{"compound": "orthorhombic Cs₂AuBi", "space_group": "Cmcm", "method": "DFT (r2SCAN)", "computed widest gap near the Fermi level [eV]": 1.155, "computed gap between filled and empty levels [eV]": 1.155}
{"compound": "tetragonal TiWN (110)", "space_group": "I4₁md", "system": "4.5 Å thin film", "method": "PET-MAD-S 1.6 (machine-learned potential)", "surface energy [J/m2]": 3.17}
{"compound": "Mg3ZnSn2O8", "space_group": "Imm2", "system": "neutral O vacancy (next to 1 Mg, 2 Sn and 1 Zn), 28-atom cell, from the pure elements", "method": "r²SCAN+D3(BJ)", "defect formation energy [eV]": 4.94}
{"compound": "SrPd4Si2", "space_group": "P42/mnm", "system": "neutral Pd interstitial, 28-atom cell", "method": "rMGGAC", "density of states within about 0.4 eV of the Fermi level [states/eV per atom]": 0.378}
{"compound": "tetragonal Li₂PbGeSe₄ (100)", "space_group": "I4̄2m", "system": "6.8 Å thin film", "method": "DFT (PBEsol)", "computed smallest direct gap [eV]": 1.884}
{"compound": "rhombohedral WSTe", "space_group": "R3m", "system": "free-standing 2D crystal, 4L", "method": "r²SCAN+rVV10+SOC", "computed smallest direct gap [eV]": 1.234}
{"compound": "rhombohedral Ta₅Ti₃C₈", "space_group": "R3m", "method": "N12", "remark": "doubtful: it includes the strain energy of another functional's geometry", "energy of formation [eV/atom]": -0.74}
{"compound": "triclinic CuClI (100)", "space_group": "P1̄", "system": "16.2 Å thin film", "method": "HISS", "remark": "doubtful: it includes the strain energy of another functional's geometry", "surface energy [J/m2]": 0.29}
{"compound": "monoclinic FeF₂ (110)", "space_group": "C2/m", "system": "12.0 Å thin film", "method": "WC", "remark": "not the ground state; doubtful: it includes the strain energy of another functional's geometry", "surface energy [J/m2]": 0.40}
{"compound": "triclinic CrAu₈Ag₂", "space_group": "P1̄", "method": "DFT (PBEsol)", "remark": "not the ground state", "bulk modulus [GPa]": 157}
{"compound": "cubic Ba₂LaFeO₆", "space_group": "Fm3̄m", "system": "neutral Ba-site vacancy (V(Ba)), 30-atom supercell", "method": "DD-RSH-CAM", "remark": "not the ground state; doubtful", "computed widest gap near the Fermi level [eV]": 1.021}
{"compound": "monoclinic B₇N₄P₃", "space_group": "Cm", "method": "PBEsol+D3", "computed smallest direct gap [eV]": 0.560}
{"compound": "monoclinic Sb₂SSeTe", "space_group": "P2₁/m", "method": "r²SCAN+D3(BJ)", "energy of formation [eV/atom]": -0.23}
{"compound": "monoclinic La₄PdPSeS", "space_group": "P2/m", "method": "rev-vdW-DF2", "computed band gap [eV]": 0.00}
{"compound": "InGa2TeSe2", "space_group": "P3m1", "system": "Bi substituting for Te (site 2 of 2), 1 in 8", "method": "DFT-LDA", "remark": "doubtful: the moment doesn't fit the electron count, so bands are partly filled on this k-mesh", "net spin moment of the cell [μB]": 0.556, "largest spin moment on one atom [μB]": 0.253}
{"compound": "hexagonal KScO₂ (112̄0)", "space_group": "P6₃/mmc", "system": "6.4 Å thin film", "method": "DFT (PBEsol)", "computed smallest direct gap [eV]": 2.695}
{"compound": "rhombohedral AuSn₂Sb", "space_group": "R3̄m", "system": "neutral H interstitial (Hᵢ), 28-atom supercell, referenced to the pure elements", "method": "r²SCAN+SOC", "remark": "doubtful: it includes the strain energy of another functional's geometry", "defect formation energy [eV]": 0.83}
{"compound": "orthorhombic SrCa₂Ir (001)", "space_group": "Cmcm", "system": "18.4 Å thin film", "method": "hybrid DFT (HSE06)", "density of states within about 0.2 eV of the Fermi level [states/eV per atom]": 0.407}
{"compound": "orthorhombic FeCoSi", "space_group": "Pnma", "method": "vdW-DF-cx", "net moment [μB/atom]": 0.82}
{"compound": "tetragonal HfRh₂Al₅ (100)", "space_group": "I4/mmm", "system": "10.1 Å thin film", "method": "r²SCAN+SOC", "density of states within about 0.2 eV of the Fermi level [states/eV per atom]": 0.532}
{"compound": "MnCo5", "space_group": "P4/mmm", "system": "(110) surface, 10.3 Å film", "method": "hybrid DFT (HSE06)", "remark": "doubtful", "net moment [μB/atom]": 2.19}
{"compound": "tetragonal VCr₂Mn₃", "space_group": "P4/mmm", "system": "substitutional Co impurity at the Cr site (Co(Cr)), 1 out of 8", "method": "r²SCAN+rVV10", "remark": "doubtful: it includes the strain energy of another functional's geometry", "substitution energy [eV]": -3.30}
{"compound": "Rh2NiGe", "space_group": "Fm-3m", "system": "(110) surface, 6.2 Å film", "method": "hybrid DFT (HSE06)", "remark": "doubtful: the cells may be in different spin or electronic states, so their differences needn't come from the stated change", "density of states within about 0.2 eV of the Fermi level [states/eV per atom]": 0.207, "spin polarisation near the Fermi level [%]": 23.19, "largest spin moment on one atom [μB]": 1.373}
{"compound": "tetragonal TiVC", "space_group": "I4₁md", "method": "hybrid DFT (HSE06)", "density of states within about 0.4 eV of the Fermi level [states/eV per atom]": 0.412}